{"compound": "YNbN2", "space_group": "R-3m", "method": "optB88-vdW", "ΔE_f [eV per atom]": -1.7}
{"compound": "trigonal Cd4Cu4S7Se", "space_group": "P3m1", "method": "DFT (PBEsol)", "ΔE_f [eV per atom]": -0.3}
{"compound": "MgAuCuGa", "space_group": "F-43m", "method": "revTPSS", "ΔE_f [eV per atom]": -0.3}
{"compound": "In3Sn", "space_group": "Pmmn", "method": "MS-B86bl", "ΔE_f [eV per atom]": 0.0}
{"compound": "tetragonal AgIn2PS2", "space_group": "I-4m2", "method": "DFT (PBEsol)", "ΔE_f [eV per atom]": -0.3}
{"compound": "tetragonal GeSi3TiW", "space_group": "P4/mmm", "method": "hybrid DFT (HSE06)", "ΔE_f [eV per atom]": -0.3}
{"compound": "Pb4SnS4Se", "space_group": "R-3m", "method": "hybrid DFT (HSE06)", "ΔE_f [eV per atom]": -0.5}
{"compound": "monoclinic Ag2CdSSe3Si", "space_group": "Cm", "method": "DFT (LDA)", "remark": "doubtful: it includes the strain energy of another functional's geometry", "ΔE_f [eV per atom]": -0.3}
{"compound": "tetragonal As2Mg", "space_group": "I4_122", "method": "DFT (PBEsol)", "ΔE_f [eV per atom]": -0.3}
{"compound": "Cd3Ga3Sb3Se2S", "space_group": "Cm", "method": "DFT (PBEsol)", "remark": "doubtful: it relaxed to a cell whose proportions differ from the given one's by over 8%", "ΔE_f [eV per atom]": -0.3}
{"compound": "tetragonal Ge3Mg4Mn4Si", "space_group": "I4mm", "method": "DFT (PBEsol)", "ΔE_f [eV per atom]": -0.2}
{"compound": "monoclinic GeNbSi3Ti", "space_group": "C2", "method": "optB88-vdW", "remark": "doubtful: it includes the strain energy of another functional's geometry", "ΔE_f [eV per atom]": -0.4}